Calculated properties

We ran CCSD(T)//ωB97X-D3(BJ) on the gas-phase dissociation VBr2 → VBr + Br (remark: not checked against measurements) and found that its BDE(0 K) is 4.27 eV.
When the gas-phase dissociation Rh(allyl)(CO)3 → Rh(allyl)(CO)2 + CO is calculated with B2GP-PLYP-D3(BJ)//ωB97X-D3(BJ) (remark: not checked against measurements), the BDE(0 K) is 0.60 eV.
When the gas-phase dissociation GeCl(OMe) → Ge(OMe) + Cl is calculated with PBE0-D3(BJ)//ωB97X-D3(BJ) (remark: not checked against measurements), the BDE(0 K) is 4.30 eV.
When the reaction VOF(g) → VO(g) + F(g) is calculated with B2GP-PLYP-D3(BJ)//ωB97X-D3(BJ) (remark: not checked against measurements), the BDE(0 K) is 5.66 eV.
When the reaction WCl$_5$(SH)(g) → WCl$_4$(SH)(g) + Cl(g) is calculated with B2GP-PLYP-D3(BJ)//ωB97X-D3(BJ) (remark: not checked against measurements), the BDE(0 K) is 2.02 eV.
When vapor-phase Bi(SH) splitting into one bismuth atom and SH is calculated with PBE0-D3(BJ)//ωB97X-D3(BJ) (remark: not checked against measurements), the BDE(0 K) is 2.35 eV.
When the gas-phase dissociation Sn(NEtMe) → Sn + NEtMe is calculated with ωB97M-V//ωB97X-D3(BJ) (remark: not checked against measurements; an atom's spin-orbit lowering may be too small), the BDE(0 K) is 2.43 eV.
We ran r2SCAN-D4//ωB97X-D3(BJ) on the reaction BrCN(g) → CBr(g) + N(g) (parent molecule: cyanogen bromide) (remark: not checked against measurements) and found that its BDE(0 K) is 7.82 eV.
When the gas-phase dissociation Zn(iPr)2 → Zn(iPr) + iPr is calculated with CCSD(T)//ωB97X-D3(BJ) (remark: not checked against measurements), the BDE(0 K) is 2.69 eV.
We ran CCSD(T)//ωB97X-D3(BJ) on the reaction MnBr$_2$(g) → MnBr(g) + Br(g) (remark: not checked against measurements) and found that its BDE(0 K) is 3.90 eV.
We ran r2SCAN-D4//ωB97X-D3(BJ) on the gas-phase dissociation AlMe3(CO) → AlMe2(CO) + CH3 (remark: not checked against measurements) and found that its BDE(0 K) is 2.61 eV.
We ran PBE0-D3(BJ)//ωB97X-D3(BJ) on the reaction IrOBr$_3$(g) → IrBr$_3$(g) + O(g) (remark: not checked against measurements) and found that its BDE(0 K) is 3.90 eV.
When the gas-phase dissociation BCl2(NHMe) → BCl(NHMe) + Cl is calculated with B2GP-PLYP-D3(BJ)//ωB97X-D3(BJ) (remark: not checked against measurements), the BDE(0 K) is 5.12 eV.
We ran PBE0-D3(BJ)//ωB97X-D3(BJ) on the reaction BaI$_2$(g) → BaI(g) + I(g) (remark: not checked against measurements) and found that its BDE(0 K) is 3.76 eV.
When the gas-phase dissociation B(OEt) → B + OEt is calculated with PBE0-D3(BJ)//ωB97X-D3(BJ) (remark: not checked against measurements; a structure keeps a stray imaginary mode), the BDE(0 K) is 6.09 eV.
We ran r2SCAN-D4//ωB97X-D3(BJ) on the gas-phase dissociation SiH2(PMe3) → SiH2 + PMe3 (remark: not checked against measurements) and found that its BDE(0 K) is 1.93 eV.